DFT results

crystal	symmetry	case	theory	result
YHg	Pm-3m	on the lattice of YZn	PBEsol	mean nearest-neighbour distance 3.050 Å; average distance from the Hg site to its 8 nearest neighbors 3.050 Å
blue gold (In2Au)	-	uniaxial strain ∥ [110]: +2%, transverse dimensions constant	PBEsol	mean nearest-neighbour distance 2.837 Å; shortest bond length from In to its first coordination sphere 2.837 Å; longest In–neighbour distance in the first coordination sphere 2.859 Å
LiF	Fm-3m	uniaxial strain ∥ [001]: +3%, transverse dimensions constant	PBEsol	mean nearest-neighbour distance 2.001 Å; shortest bond length from F to its first coordination sphere 2.001 Å; longest F–neighbour distance in the first coordination sphere 2.062 Å
Cd2LiP2	I4/mmm	lattice fixed to that of LiCu2P2	r²SCAN	mean nearest-neighbour distance 2.317 Å; average distance from the Cd site to its 4 nearest neighbors 2.377 Å
hexagonal CdS	-	+1.5% equibiaxial strain in (0001), other strain components zero	PBEsol	mean nearest-neighbour distance 2.551 Å; shortest bond length from Cd to its first coordination sphere 2.551 Å; longest Cd–neighbour distance in the first coordination sphere 2.553 Å
zinc blende AlSb	-	+3% equibiaxial strain in (110), other strain components zero	PBEsol	mean nearest-neighbour distance 2.706 Å; shortest bond length from Al to its first coordination sphere 2.706 Å; longest Al–neighbour distance in the first coordination sphere 2.732 Å
AlB2N2P	I-4m2	uniaxial strain ∥ [100]: -3.6%, transverse dimensions constant	PBEsol	mean nearest-neighbour distance 1.737 Å; shortest bond length from B to its first coordination sphere 1.660 Å; longest B–neighbour distance in the first coordination sphere 1.903 Å
Zn2SrGe2	I4/mmm	lattice fixed to that of SrNi2Ge2	PBEsol	mean nearest-neighbour distance 2.581 Å; average distance from the Zn site to its 4 nearest neighbors 2.459 Å